Compound & Space group & Functional & Shear modulus [GPa] & Young's modulus [GPa] \\
\hline
LaNiPt3B & P6/mmm & r²SCAN & 77.2 & 203 \\
Pd1 Sn4 & Ccce & r²SCAN & 26 & 68 \\